hexagonal NbRh2 (space group P6_3/mmc) by r²SCAN -> formation energy -0.48 eV/atom
CaRhNi (space group Imma) by HSE06 -> theoretical electronic band gap 0.00 eV